Rb2NaAgTiSe4 (#21)
functional: r2SCAN+D3(BJ)-ATM
calculated bandgap energy: 1.66 eV